DFT (PBEsol) predicts that the (100) surface of In4GaAs5 (I-4) (4.7 Å film) (remark: doubtful) has a work function of 4.24 eV.